First-principles data

When a Si dangling bond (backed by two Si and one Ge) with N in place of the Si near the interface of HfO2/SiO2 on Si0.5Ge0.5(001) strained to Si (0.6 Å into Si0.5Ge0.5 from interface 1 (top (001) face of Si0.5Ge0.5, in contact with SiO2)) is calculated with r2SCAN meta-GGA (remark: one site in one model; shallow levels aren't counted), the equilibrium charge state with EF = E_VBM of Si0.5Ge0.5 is 0.00 e and the q(EF = E_CBM), Si0.5Ge0.5 is -1 e.